According to rev-vdW-DF2, atomic H adsorbed on Mo(110) precovered with 14.3 Si per nm² (1.12 nm² cell) has a smallest bond length between H of the adsorbate and Si of the surface of 1.50 Å.

According to LAK + Landauer transport, Cu at the Σ9 (221)[1-10] symmetric tilt grain boundary in fcc Al (interstitial, 4.18 solute atoms per nm²) (remark: the same calculation in r2SCAN missed its lab check on pure metals' clean boundaries; the solute changed the boundary's structure; may not be converged) has an impurity-induced excess boundary resistance (resistance × area) of 0.030 fΩ m², an area-normalized resistance of 0.424 fΩ m², a mean electron reflection probability of 36.4 % and a Landauer conductance per unit area of 0.8594 ×10¹⁵ S/m².

At the ωB97M-V//ωB97X-D3(BJ) level, the gas-phase ion-pair formation e⁻ + nBu → C2H5⁻ + C2H4⁺ + e⁻ (parent molecule: butyl radical) (remark: not checked against measurements) shows a thermochemical threshold at 0 K of 11.42 eV.

According to r2SCAN+rVV10, iPrOH adsorbed on Ge(100)-(2×1), with one Cl on each dimer atom (coverage 0.78 per nm², intact) has a deformation energy of the substrate of 0.21 eV, an adsorbate deformation energy of 0.02 eV, an interaction energy between the deformed adsorbate and the deformed surface of -0.64 eV and an Ec^nl contribution to E_ads of -0.30 eV.

At the harmonic transition-state theory on RPBE//rev-vdW-DF2 level, Mo(NH₂)Br* → Mo(NH)Br* + H* on the Mo/N-terminated β-Mo₂N(001) surface shows a log10 of the reverse rate constant in s⁻¹ at 300 °C, per site at unit coverages of 1.7.

At the PBE0-D3(BJ) level, gaseous Ga(MeCp) shows a d_min(Ga-C), central atom to ligand of 2.404 Å, a longest Ga-C bond length, centre to ligand of 2.429 Å, a q(Ga) of the central atom, IAO of 0.25 e and a Q_Bader of the central Ga of 0.49 e.

According to r2SCAN, the point defect Zrᵢ in monoclinic HfO₂ (in the lowest form on its migration path) (remark: a rival form or path lies close; not checked against measurements) has a lowest principal value of the elastic dipole tensor for q = +4, EF = E_VBM (positive = expansive) of 15.9 eV, a middle principal elastic dipole moment at charge +4, Fermi level at VBM (sign convention: positive expands the crystal) of 29.6 eV and a largest principal elastic dipole component, q = +4, Fermi level referenced to and set at the VBM (positive sign for lattice dilation) of 34.8 eV.

According to r2SCAN, an O atom (bonded to 2 Ga and 1 Zn; 2.41 Å from the defect) at interstitial H (charge +1; as a hydroxyl; nearest metals Ga at 2.6 Å, Zn at 2.7 Å, In at 2.7 Å, In at 3.0 Å and In at 3.0 Å) in amorphous InGaZnO₄ generated with a cooling rate of 270 K/ps (remark: not checked against measurements; a learned potential made the glass; includes a lasting rearrangement of the glass; without the cell's charged background, about 0.2 eV higher per unit of positive charge; with the core hole its sign may differ) has an initial-state O 1s binding energy relative to the average for oxygen in the defect-free film of -0.10 eV and an initial-state chemical shift of the O 1s XPS binding energy from the same atom's defect-free value of -0.16 eV.

According to r2SCAN+rVV10, the removal of one surface atom as MoF6(g) on monolayer MoS₂ with 5.7 × 10¹⁴ cm⁻² of its sulfur atoms replaced by fluorine (1.40 nm² cell) (remark: not checked against measurements; a rebuilt layer, which a real surface needn't reach; an upper bound) has an energy cost of removal at the easiest site found, with any ligands abstracted from the surface of 14.25 eV.

According to scalar-relativistic r2SCAN, an isolated neutral V–Lu atom pair (lowest electronic state found, spin-unrestricted) has a S² expectation value at an internuclear distance of 1.3 Å of 1.00, a S² expectation value at an internuclear distance of 1.4 Å of 1.00, a S² expectation value at an internuclear distance of 1.5 Å of 1.00, a S² expectation value at an internuclear distance of 1.6 Å of 1.00, a S² expectation value at an internuclear distance of 1.8 Å of 2.05 and a S² expectation value at an internuclear distance of 2 Å of 6.23.

According to HSE06 on r2SCAN+rVV10 geometries, polar o-Hf₀.₅Zr₀.₅O₂ with 6.25% of the cations replaced by Si (clamped to the polar phase's (001) plane at -2% biaxial strain, in its own lowest orientation, one quasi-random Hf15Zr15Si2O64 cell) (remark: not checked against measurements) has a calculated band gap Eg (counting any defect levels) of 5.67 eV.

At the CCSD(T)//ωB97X-D3(BJ) level, gaseous Ni(EtCp) (name: (ethylcyclopentadienyl)nickel) shows a first vertical ionization energy of 6.67 eV.